First-principles data

Task: estimate the PBEsol on r²SCAN+rVV10 geometries result for a freestanding (011)-oriented HfO2 thin film 8 cation layers thick, cut from the ferroelectric orthorhombic Pca2_1 phase (polar direction c, strained +3% along both in-plane directions, compensating ions added per 39 Å² cell: 1 OH⁻ on the positive side, 1 H⁺ on the negative side) (remark: not checked against measurements).
Answer: surface energy (mean of both faces, relative to the equally strained crystal and free H2O at 0 K) 1.17 J m⁻², energy relative to the bulk monoclinic (P21/c) phase without strain and free H2O at 0 K 485.7 meV per cation and energy of the equally strained parent crystal relative to the unstrained bulk monoclinic (P21/c) phase 124.7 meV per cation

Task: estimate the PBEsol on r²SCAN+rVV10 geometries result for a free-standing (100) film of 6 cation layers cut from polar orthorhombic (Pca21) ZrO2 (polar axis c, with 2 H2O taken up on each face per 26 Å² cell) (remark: the same calculation in r2SCAN+rVV10 missed its lab check).
Answer: surface energy (mean of both faces, relative to the crystal and free H2O at 0 K) -0.19 J m⁻² and energy of adsorption on the initially bare film, per H2O (negative when energetically favoured) -1.324 eV